Compound, Space group, System, Theory, Density of states within about 0.4 eV of the Fermi level [states/eV per atom]
intermetallic V7Rh, Im-3m, -, r2SCAN+rVV10+SOC, 1.187
magnesium rhodium silicide MgRh2Si, P4/mmm, "Zn_Mg, 1 out of 8", r²SCAN, 0.327
intermetallic Rh2PtIn, I4/mmm, "V_In^×, 32-atom supercell", r2SCAN+SOC, 1.046
VB (vanadium monoboride), P21/m, -, r²SCAN, 0.307
intermetallic Ta3Os, P4/mmm, -, LAK, 0.406
intermetallic ZrFeRhGa, F-43m, "Zr_Ga^×, 32-atom supercell", LAK, 0.494
Ge10Si3C3, P3m1, -, LDA, 0.168
intermetallic MoCo2Al, P4/mmm, -, r²SCAN, 0.513